Q: What does PET-OMat-S+D3(BJ) (machine-learned potential) give for rhombohedral RuLaBa2O6 (#148) (-1% [0001] uniaxial strain) (remark: not the ground state; without LO-TO splitting)?
A: The ω_max(Γ) is 722 cm^-1.